An O atom (bonded to 2 Ga and 1 Zn; 3.58 Å from the defect) at an O vacancy holding two H (charge +2; as one H on metal and a hydroxyl; the missing O was bonded to 2 Ga and 1 Zn; nearest metals Ga at 1.7 Å, Ga at 1.9 Å, In at 4.0 Å, Ga at 4.0 Å and Zn at 4.2 Å) in amorphous InGaZnO4 of low density (5.24 g/cm³) was studied in r2SCAN (remark: not checked against measurements; a learned potential made the glass; without the cell's charged background, about 0.2 eV higher per unit of positive charge; with the core hole its sign may differ), where its O 1s binding energy shift without final-state effects, relative to the O average in the defect-free film equals 0.23 eV and its initial-state contribution to the O 1s binding energy shift, referenced to the same atom with no defect present equals 0.20 eV.